r²SCAN+rVV10 run on (C6H10N2)Br2 (#2) finished: mean Bader basin volume V_Bader of C = 10.6 Å³, mean Bader basin volume V_Bader of H = 4.1 Å³, mean Bader basin volume V_Bader of N = 12.8 Å³, mean Bader basin volume V_Bader of Br = 39.1 Å³
r²SCAN+rVV10 run on Ba3Zr2S7 (#139) finished: mean Bader basin volume V_Bader of Ba = 27.7 Å³, mean Bader basin volume V_Bader of Zr = 11.9 Å³, mean Bader basin volume V_Bader of S = 30.3 Å³
r2SCAN run on Ca2Al3Si4 (#36) finished: mean Bader basin volume V_Bader of Ca = 13.6 Å³, mean Bader basin volume V_Bader of Al = 14.0 Å³, mean Bader basin volume V_Bader of Si = 24.6 Å³
r2SCAN run on Ta4CoRh (P4/mcc) finished: mean Bader basin volume V_Bader of Ta = 16.1 Å³, mean Bader basin volume V_Bader of Co = 14.5 Å³, mean Bader basin volume V_Bader of Rh = 17.8 Å³
r2SCAN run on W2CoB2 (#71) finished: mean Bader basin volume V_Bader of W = 12.6 Å³, mean Bader basin volume V_Bader of Co = 9.8 Å³, mean Bader basin volume V_Bader of B = 7.9 Å³
r2SCAN run on Hf4Ti3 (P63/m) finished: mean Bader basin volume V_Bader of Hf = 23.4 Å³, mean Bader basin volume V_Bader of Ti = 16.0 Å³
r2SCAN run on BaCaAu4 (#191) finished: mean Bader basin volume V_Bader of Ba = 27.4 Å³, mean Bader basin volume V_Bader of Ca = 13.4 Å³, mean Bader basin volume V_Bader of Au = 27.9 Å³
r2SCAN run on TaNb14Al (#123) finished: mean Bader basin volume V_Bader of Ta = 18.9 Å³, mean Bader basin volume V_Bader of Nb = 17.9 Å³, mean Bader basin volume V_Bader of Al = 17.1 Å³